DFT results

Within PBEsol+D3(BJ), ordered Rb3Au2Br0.5Cl0.5 [I4/mmm, #139] is found to have a cell volume per atom of 29.7 Å³/atom. Within HSE06, ordered Mg0.5Zn0.5S0.75Te0.25 [R3m, #160] is found to have a calculated band gap Eg of 1.24 eV. Mo2H [C2/m, #12] was studied in PBEsol, where its electronic density of states near the Fermi level (within about 0.2 eV) equals 0.721 states/eV per atom, its average vF equals 4.967 10⁵ m/s, its isotropically averaged Drude plasma energy equals 7.148 eV and its direction-averaged resistivity scaling figure of merit (ρ0λ) equals 5.639 10⁻¹⁶ Ω m². InZn2AgSe4 [I-42m, #121] (-4.5% biaxial strain parallel to (001), zero out-of-plane strain) was studied in HSE06, where its calculated Eg (direct) equals 1.661 eV, its E_strain equals 42.70 meV/atom and its average in-plane normal stress (+ tensile, − compressive) equals -6.579 GPa. Within PBEsol, MnVZr2 [R-3m, #166] (lattice parameters set to Zr2VW values) is found to have a magnetic moment of 0.00 μB per atom. Within PBEsol, SnLa3P4 [Pm-3m, #221] (remark: doubtful: the cell and its end members may not have kept one structure) is found to have a SnP–LaP mixing energy (Fm-3m endmembers as reference) of 110.9 meV/atom. NiWF6 [R-3] was studied in PBEsol+SOC, where its magnetic moment equals 0.02 μB per atom. TlPd2Pt [C2/m, #12] was studied in r2SCAN, where its electronic density of states near the Fermi level (within about 0.4 eV) equals 0.767 states/eV per atom and its maximum zone-centre phonon frequency ω_max of the modelled cell equals 175.2 cm⁻¹. SnMg6O8 [Fm-3m, #225] was studied in MACE-MPA-0 (machine-learned potential), where its bulk modulus equals 128 GPa. InMg2PN4 [Pmn2_1, #31] was studied in PBEsol, where its lowest optical phonon frequency at Γ (imaginary shown as negative) equals 106.8 cm⁻¹, its mean electronic dielectric constant ε∞ equals 5.108 and its polarization-averaged long-wavelength refractive index equals 2.260. InCu4Pd [F-43m, #216] was studied in BEEF-vdW, where its calculated band gap Eg equals 0.00 eV. Hf2GeAs3 [P-4m2, #115] was studied in PBEsol, where its bulk modulus equals 124 GPa.